Calculations on Ba3(O2)4 (P-1) with r2SCAN+rVV10 yield a largest atomic moment of 0.54 μB, a magnetisation of 0.00 T and a lead of parallel spins over the best other order of -2.1 meV per magnetic atom.
Calculations on NaMn11Ge11O33(CO3) (P1) with HSE06 (remark: the magnetic order is undecided) yield a largest atomic moment of 4.22 μB, a magnetisation of 0.06 T and a lead of parallel spins over the best other order of -8.8 meV per magnetic atom.